First-principles data

Calculations on tetragonal SrMg9Ir2 (I41/amd) with DFT-r2SCAN yield a σ_abs/V for a small spherical nanoparticle in water at λ = 400–700 nm of 19 μm²/μm³ and a σ_abs/V for a small spherical nanoparticle in water at λ = 700–1350 nm of 4.5 μm²/μm³.